an isolated pair of neutral Li and Ni atoms, lowest electronic state found, head-on collision, by centre-of-mass energy / scalar-relativistic CCSD(T) (remark: not checked against measurements) / r_min at 1 eV 1.445 angstrom / r_min at 30 eV 0.822 angstrom / r_min at 100 eV 0.606 angstrom / r_min at 300 eV 0.4171 angstrom / r_min at 1000 eV 0.2611 angstrom / r_min at 3000 eV 0.1532 angstrom
pair of neutral He and Ir atoms in vacuum, head-on approach along the lowest potential curve found, at the stated c.m. energy / scalar-relativistic CCSD(T) (remark: not checked against measurements; lacks spin-orbit coupling, which matters here) / r_min at 1 eV 1.740 angstrom / r_min at 3 eV 1.315 angstrom / r_min at 10 eV 1.091 angstrom / r_min at 30 eV 0.887 angstrom / r_min at 100 eV 0.661 angstrom
pair of neutral Zn and Ru atoms in vacuum, head-on approach along the lowest potential curve found, at the stated c.m. energy / scalar-relativistic r2SCAN (remark: not checked against measurements) / r_min at 1 eV 1.928 angstrom / r_min at 3 eV 1.781 angstrom / r_min at 10 eV 1.566 angstrom / r_min at 30 eV 1.331 angstrom / r_min at 100 eV 1.063 angstrom / r_min at 300 eV 0.829 angstrom
pair of neutral Mg and Se atoms in vacuum, head-on approach along the lowest potential curve found, at the stated c.m. energy / scalar-relativistic PBE0 (remark: not checked against measurements) / r_min at 1 eV 1.771 angstrom / r_min at 3 eV 1.672 angstrom / r_min at 10 eV 1.473 angstrom / r_min at 30 eV 1.209 angstrom / r_min at 100 eV 0.910 angstrom / r_min at 300 eV 0.689 angstrom
pair of neutral Li and Y atoms in vacuum, head-on approach along the lowest potential curve found, at the stated c.m. energy / scalar-relativistic PBE0 (remark: not checked against measurements) / r_min at 1000 eV 0.3068 angstrom / r_min at 3000 eV 0.1764 angstrom
pair of neutral Rh and Ag atoms in vacuum, head-on approach along the lowest potential curve found, at the stated c.m. energy / scalar-relativistic LDA (remark: not checked against measurements) / r_min at 1 eV 1.899 angstrom / r_min at 3 eV 1.811 angstrom / r_min at 10 eV 1.636 angstrom / r_min at 30 eV 1.427 angstrom / r_min at 100 eV 1.168 angstrom / r_min at 300 eV 0.926 angstrom
pair of neutral S and Pb atoms in vacuum, head-on approach along the lowest potential curve found, at the stated c.m. energy / scalar-relativistic ωB97M-V (remark: not checked against measurements; lacks spin-orbit coupling, which matters here) / r_min at 1 eV 1.769 angstrom / r_min at 3 eV 1.712 angstrom / r_min at 10 eV 1.580 angstrom / r_min at 30 eV 1.379 angstrom / r_min at 100 eV 1.101 angstrom
an isolated pair of neutral Ni and Pt atoms, lowest electronic state found, head-on collision, by centre-of-mass energy / scalar-relativistic LDA (remark: not checked against measurements; lacks spin-orbit coupling, which matters here) / r_min at 1 eV 1.657 angstrom / r_min at 3 eV 1.606 angstrom / r_min at 10 eV 1.485 angstrom / r_min at 30 eV 1.312 angstrom / r_min at 100 eV 1.081 angstrom
pair of neutral Cd and Xe atoms in vacuum, head-on approach along the lowest potential curve found, at the stated c.m. energy / scalar-relativistic LDA (remark: not checked against measurements) / r_min at 1000 eV 0.732 angstrom / r_min at 3000 eV 0.528 angstrom
an isolated pair of neutral Be and Lu atoms, lowest electronic state found, head-on collision, by centre-of-mass energy / scalar-relativistic LDA (remark: not checked against measurements) / r_min at 1 eV 1.855 angstrom / r_min at 3 eV 1.650 angstrom / r_min at 10 eV 1.308 angstrom / r_min at 30 eV 1.046 angstrom / r_min at 100 eV 0.788 angstrom / r_min at 300 eV 0.570 angstrom
pair of neutral Sc and Au atoms in vacuum, head-on approach along the lowest potential curve found, at the stated c.m. energy / scalar-relativistic PBE0 (remark: not checked against measurements) / r_min at 1 eV 1.881 angstrom / r_min at 3 eV 1.784 angstrom / r_min at 10 eV 1.594 angstrom / r_min at 30 eV 1.362 angstrom / r_min at 100 eV 1.095 angstrom / r_min at 300 eV 0.863 angstrom
pair of neutral Rb and Tc atoms in vacuum, head-on approach along the lowest potential curve found, at the stated c.m. energy / scalar-relativistic r2SCAN (remark: not checked against measurements; r2SCAN's free Tc atom has a configuration that isn't the lowest in CCSD(T)) / r_min at 1 eV 2.234 angstrom / r_min at 3 eV 1.972 angstrom / r_min at 10 eV 1.689 angstrom / r_min at 30 eV 1.435 angstrom / r_min at 100 eV 1.150 angstrom / r_min at 300 eV 0.905 angstrom